DFT results

## Ru<sub>3</sub>MnNb<sub>2</sub> in P4/mmm
r²SCAN results
volume: 15.3 Å³ per atom

## AlGa<sub>3</sub>PAs<sub>3</sub> in Pmm2
r²SCAN results
volume: 22.2 Å³ per atom

## Hf2N2O in P21/m
HSE06 results
volume: 12.5 Å³ per atom

## BaSbO<sub>3</sub> in R-3
HSE06 results
volume: 15.1 Å³ per atom

## Zn<sub>8</sub>SeTe<sub>7</sub> in Pmm2
r²SCAN results
volume: 27.8 Å³ per atom

## Zn<sub>2</sub>In<sub>3</sub>ScN<sub>2</sub> in Amm2
PET-MAD-S 1.6 (machine-learned potential) results
volume: 16.8 Å³ per atom

## V5Re6Si in Cmmm
r²SCAN results
volume: 13.7 Å³ per atom

## CdSiSb<sub>2</sub> in I-42d
LDA results
volume: 29.3 Å³ per atom

## Pd<sub>4</sub>Pt<sub>2</sub>Cu<sub>2</sub>Fe in Imm2
PBEsol results
volume: 13.8 Å³ per atom

## In3AlAs4 in P3m1
PBEsol results
volume: 26.8 Å³ per atom

## RuRhNi2Cu8 in I4/mmm
HSE06 results
remark: doubtful
volume: 12.2 Å³ per atom

## In<sub>3</sub>ZrHf<sub>3</sub> in P6<sub>3</sub>/m
PBEsol results
volume: 21.4 Å³ per atom